Calculated properties

LDA on r2SCAN+rVV10 geometries gives the TiN/o-HfO₂/TiN stack in short circuit ((001)-oriented Pca2_1 film, Ti-terminated (111) electrodes) (8 cation planes thick, rock-salt TiN strained to fit the film, abrupt single-domain model, polarization counted from cubic fluorite, with 1/2 O removed and 1/2 F added for each outermost cation at its top interface, polarized toward the top interface) (remark: the same calculation in HSE06 missed its lab check) an electron barrier Φ_e at the interface with negative bound polarization charge of 0.87 eV, an electron barrier Φ_e at the interface with positive bound polarization charge of 0.79 eV, a hole SBH at the interface on the tail side of the polarization vector of 3.42 eV and a φ_Bp at the interface where P points from the film into the electrode of 3.50 eV.

RPBE on r2SCAN+rVV10 geometries predicts that a short-circuited TaC(111)/ZnO(0001)/TaC(111) capacitor with a wurtzite film and Ta-terminated electrodes (8 cation layers thick, rock-salt TaC strained to match the film, single domain) (remark: the same calculation in HSE06 missed its lab check; an interface reacted; sensitive to the k-mesh; carriers spilled into the film in r2SCAN+rVV10, so barriers and fields reflect a pinned band edge, not the interface) has an electron barrier Φ_e at the interface with negative bound polarization charge of -1.00 eV, an electron barrier Φ_e at the interface with positive bound polarization charge of -0.15 eV, a hole SBH at the interface on the tail side of the polarization vector of 1.91 eV and a φ_Bp at the interface where P points from the film into the electrode of 1.05 eV.

PBEsol with a finer k-mesh on r2SCAN+rVV10 geometries gives an IrO₂(100)(O-terminated)/Hf₀.₅Zr₀.₅O₂(001)/IrO₂(100)(O-terminated) supercell in short circuit, with Hf₀.₅Zr₀.₅O₂ in the monoclinic P21/c phase (8 cation planes thick, ordered alloy, clamped to the polar phase's lattice, twofold axis a along the polar phase's long axis, rutile IrO2 strained to fit the film, abrupt single-domain model) (remark: the same calculation in HSE06 missed its lab check) an electron barrier height averaged over both interfaces of 2.03 eV and a mean VBO of the two electrode interfaces (E_F − E_V) of 1.76 eV.

PBEsol with a finer k-mesh on r2SCAN+rVV10 geometries predicts that a shorted capacitor of wurtzite Al0.67Sc0.33N (0001) between Pt(111) electrodes (8 cation planes thick, ordered alloy with zigzag chains of the rarer cation, fcc Pt strained to fit the film, abrupt single-domain model, with Sc in place of all the outermost cations at its top interface, polarized toward the top interface) (remark: the same calculation in HSE06 missed its lab check; a band edge may be pinned at the Fermi level) has an electron barrier Φ_e at the interface with negative bound polarization charge of 1.62 eV, an electron barrier Φ_e at the interface with positive bound polarization charge of 2.63 eV, a hole SBH at the interface on the tail side of the polarization vector of 1.30 eV and a φ_Bp at the interface where P points from the film into the electrode of 0.29 eV.

PBEsol on r2SCAN+rVV10 geometries predicts that a wurtzite-phase AlN (0001) layer between two grounded Ru (0001) contacts (8 cation planes thick, hcp Ru strained to fit the film, abrupt single-domain model, with 1/3 N added for each outermost cation at its top interface, polarized toward the top interface) (remark: the same calculation in HSE06 missed its lab check) has an electron barrier Φ_e at the interface with negative bound polarization charge of 2.58 eV, an electron barrier Φ_e at the interface with positive bound polarization charge of 2.51 eV, a hole SBH at the interface on the tail side of the polarization vector of 1.64 eV and a φ_Bp at the interface where P points from the film into the electrode of 1.71 eV.

RPBE on r2SCAN+rVV10 geometries predicts that a shorted capacitor of wurtzite Al0.67Sc0.33N (0001) between Pd(001) electrodes (8 cation planes thick, ordered alloy with zigzag chains of the rarer cation, fcc Pd strained to fit the film, abrupt single-domain model) (remark: the same calculation in HSE06 missed its lab check; the electrode is strained by up to 6.7%; an electrode reconstructed) has an electron barrier Φ_e at the interface with negative bound polarization charge of 1.79 eV, an electron barrier Φ_e at the interface with positive bound polarization charge of 1.28 eV, a hole SBH at the interface on the tail side of the polarization vector of 0.99 eV and a φ_Bp at the interface where P points from the film into the electrode of 1.51 eV.

TASK on r2SCAN+rVV10 geometries gives a shorted capacitor of tetragonal (P4mm) PbZr0.5Ti0.5O3 (001) between Pt(001) electrodes (16 cation planes thick, ending in (Zr,Ti)O2 below and PbO above, ordered alloy, fcc Pt strained to fit the film, abrupt single-domain model, polarized away from the top interface) (remark: the same calculation in HSE06 missed its lab check) an electron barrier Φ_e at the interface with negative bound polarization charge of 2.40 eV, an electron barrier Φ_e at the interface with positive bound polarization charge of 1.15 eV, a hole SBH at the interface on the tail side of the polarization vector of 1.02 eV and a φ_Bp at the interface where P points from the film into the electrode of 2.27 eV.

r2SCAN+rVV10 gives the short-circuited Mo(110)/Pca2_1-Hf₀.₅Zr₀.₅O₂(001)/Mo(110) heterostructure (thickness 8 cation planes, ordered alloy, bcc Mo at the film's in-plane lattice, abrupt single-domain model, polarization from the cubic fluorite reference, at the top interface outermost cations entirely V plus 1/2 O per outermost cation, P pointing down, away from the top interface) (remark: the same calculation in HSE06 missed its lab check; sensitive to spin) an electron barrier Φ_e at the interface with negative bound polarization charge of 2.19 eV, an electron barrier Φ_e at the interface with positive bound polarization charge of 1.46 eV, a hole SBH at the interface on the tail side of the polarization vector of 2.43 eV and a φ_Bp at the interface where P points from the film into the electrode of 3.16 eV.

TASK on r2SCAN+rVV10 geometries gives (0001)-oriented wurtzite Al₀.₈₆Sc₀.₁₄N between shorted (111)-oriented aluminum electrodes (monodomain ferroelectric 8 cation layers thick, fcc Al strained to be commensurate with it, less abundant cation ordered into zigzag chains, sharp interfaces) (remark: the same calculation in HSE06 missed its lab check; an electrode reconstructed) an electron barrier Φ_e at the interface with negative bound polarization charge of 1.62 eV, an electron barrier Φ_e at the interface with positive bound polarization charge of 1.92 eV, a hole SBH at the interface on the tail side of the polarization vector of 2.96 eV and a φ_Bp at the interface where P points from the film into the electrode of 2.66 eV.

PBEsol on r2SCAN+rVV10 geometries predicts that a polar o-phase (Pca21) Hf₀.₅Zr₀.₅O₂ (111) layer between two grounded Rh (111) contacts (6 cation planes thick, ordered alloy, fcc Rh strained to fit the film, abrupt single-domain model, polarization counted from cubic fluorite, with 1 O added for each outermost cation at its top interface, polarized away from the top interface) (remark: the same calculation in HSE06 missed its lab check) has an electron barrier Φ_e at the interface with negative bound polarization charge of 2.41 eV, an electron barrier Φ_e at the interface with positive bound polarization charge of 1.89 eV, a hole SBH at the interface on the tail side of the polarization vector of 1.54 eV and a φ_Bp at the interface where P points from the film into the electrode of 2.07 eV.

RPBE on r2SCAN+rVV10 geometries predicts that a SrRuO₃/t-PbTiO₃ (P4mm)/SrRuO₃ (001) junction with SrO-terminated electrodes at zero bias (short circuit) (17 cation planes thick, ending in TiO2, cubic perovskite SrRuO3 strained to fit the film, abrupt single-domain model, with Nb in place of all the outermost cations at its top interface, polarized away from the top interface, reached by spontaneous reversal from the opposite polarity) (remark: the same calculation in HSE06 missed its lab check; sensitive to the k-mesh; carriers spilled into the film in r2SCAN+rVV10, so barriers and fields reflect a pinned band edge, not the interface; electrons in the film probably pin an interface's barrier) has an electron barrier Φ_e at the interface with negative bound polarization charge of 0.28 eV, an electron barrier Φ_e at the interface with positive bound polarization charge of -0.32 eV, a hole SBH at the interface on the tail side of the polarization vector of 1.46 eV and a φ_Bp at the interface where P points from the film into the electrode of 2.06 eV.

HSE06 band edges on the r2SCAN+rVV10 line-up predicts that the TiN/o-Hf₀.₅Zr₀.₅O₂/TiN stack in short circuit ((001)-oriented Pca2_1 film, N-terminated (111) electrodes) (8 cation planes thick, ordered alloy, rock-salt TiN strained to fit the film, abrupt single-domain model, polarization counted from cubic fluorite, with 1 O added for each outermost cation at its top interface, polarized toward the top interface) (remark: this method missed its lab check; an electrode reconstructed) has an electron barrier Φ_e at the interface with negative bound polarization charge of 2.55 eV, an electron barrier Φ_e at the interface with positive bound polarization charge of 2.68 eV, a hole SBH at the interface on the tail side of the polarization vector of 3.22 eV and a φ_Bp at the interface where P points from the film into the electrode of 3.09 eV.